Simulation summary

AgGaTe2 (space group I-42d), gap: HSE06, wavelength: 589, thickness: 500 by r2SCAN with spin-orbit coupling, by independent particles and with the shift to HSE06's gap, where absorption reaches 1 per μm -> absorption onset (α = 1 μm⁻¹) with SOC 1.19 eV